Computed values

At the r²SCAN level, Ba6Ga5N in R-3c, #167 shows a volume of 31.5 Å³/atom.